Q: What does ωB97X-D3(BJ) give for gaseous IrH(SiH3)Cp?
A: The dipole moment μ is 4.40 D.

Task: estimate the PBE0-D3(BJ) result for gaseous SnH (remark: spin-orbit coupling is treated only roughly).
Answer: electric dipole moment 0.51 D, E_HOMO -4.98 eV, calculated E_LUMO − E_HOMO 1.86 eV, zero-point energy (ZPE) 10.2 kJ/mol, S°(298 K) 213 J/(mol K) and harmonic vibrational frequency of the most intense IR band 1713 cm⁻¹

Q: What does ωB97M-V without VV10//ωB97X-D3(BJ) give for gaseous IrCp(SMe2) (name: (cyclopentadienyl)(dimethyl sulfide)iridium) (remark: a ground state's spin is unsure)?
A: The μ is 2.53 D.

Q: What does rev-vdW-DF2 give for gaseous Zn2(C7H14NS2)4 (C7H14NS2 has SMILES CCCCCCNC(=S)[S-]) (from the crystal with space group P-1, 1 formula unit per primitive cell)?
A: The dipole moment μ is 0.00 D and the mean bond length ⟨d(Zn–S)⟩ is 2.376 angstrom.